Calculated properties

formula & system & method & remark & result \\
\hline
Si(100)-(2×1) surface made up of H–Si–Si–NH2 dimers with all NH2 groups on one side of the row & band of the bend of SiH bonded to three Si (2 modes per cell) at the reacting site before the step N-H* + SiMe3(NMe2) → N-SiMe3* + HNMe2, simulation cell of 1.2 nm² & r²SCAN+rVV10 & not checked against measurements & absolute IR intensity A per cell (E-field perpendicular to the surface) 0.4 km/mol \\
(101) surface of α-cristobalite SiO2 with 4.9 Q³ silanols/nm² & band of the O-H stretch of weakly hydrogen-bonded OH bonded to Si (the higher in wavenumber of 2 such; 2 modes per cell) at the reacting site before the step O-H* + SiMe3(NEt2) → O-SiMe2(NEt2)* + CH4, simulation cell of 1.6 nm² & PBEsol & not checked against measurements; rough, from few k-points & total in-plane IR intensity per cell (both components added) 790 km/mol \\
clean Ru(0001) & band of the bend of CH bonded to two C and Ru (mixed with the C-C stretch of CH bonded to two C and Ru; bend of CH bonded to two C and two Ru; the 3rd highest in wavenumber of 6 such; 2 modes per cell) at the reacting site before the step C5H5* → C5H4* + H* (earlier: Cp is adsorbed alone), simulation cell of 1.0 nm² & r²SCAN+rVV10 & not checked against measurements & absolute IR intensity A per cell (E-field perpendicular to the surface) 0.5 km/mol \\
OH-terminated amorphous HfO2 (6.7 OH nm⁻²) & band of the antisymmetric Si-C stretch of CH3 bonded to Si (mixed with the rock of CH3 bonded to Si; 2 modes per cell) at the reacting site after the step O-H* + SiMe3(NMe2) → O-SiMe3* + HNMe2, simulation cell of 1.2 nm² & PBEsol & not checked against measurements; one small patch, and a learned potential made the glass; the product may have lower forms; rough, from few k-points & total in-plane IR intensity per cell (both components added) 1.0 km/mol \\